{"formula": "decomposition of adsorbed AlCp(CH3CH(CH2)CH3)2 to adsorbed AlCp(CH3CH(CH2)CH3) and adsorbed CH3CH(CH2)CH3 on the Al/Co-terminated (110) surface of CoAl", "xc": "harmonic transition-state theory on optB88-vdW//rev-vdW-DF2", "remark": "the same calculation in rev-vdW-DF2 missed its lab check on barriers", "decadic logarithm of the forward rate coefficient in s⁻¹ at 200 °C": 7.9, "decadic logarithm of the forward rate coefficient in s⁻¹ at 300 °C": 8.7, "decadic logarithm of the forward rate coefficient in s⁻¹ at 400 °C": 9.3, "log10 of the reactive sticking coefficient at 300 °C": 0.0}
{"formula": "the reaction AlH(N(CH3)3)* → Al(N(CH3)3)* + H* on Mo(110)", "xc": "harmonic transition-state theory on rev-vdW-DF2", "remark": "this method missed its lab check on barriers", "decadic logarithm of the forward rate coefficient in s⁻¹ at 200 °C": 12.9, "decadic logarithm of the forward rate coefficient in s⁻¹ at 300 °C": 12.9, "decadic logarithm of the forward rate coefficient in s⁻¹ at 400 °C": 12.9, "log10 k_b (s⁻¹ per site, unit coverages) at 300 °C": 11.2}